Computed values

## bare MgO(100), ligand transfer O* + Hacac → O-H* + acac*, which hands acac to a top Mg atom (originally bonded to 5 O), 1.41 nm² cell
r2SCAN+rVV10 results
d(O–Mg) of the new bond in the product: 2.11 Å
d(H–O) of the new bond in the product: 0.99 Å

## MgF2(110) surface, ligand transfer F* + Hhfac → hfac* + HF, which hands hfac to a top Mg atom (originally bonded to 5 F), 1.58 nm^2 surface supercell
r2SCAN+rVV10 results
remark: the product has a lower form
d(O–Mg) of the new bond in the product: 1.95 Å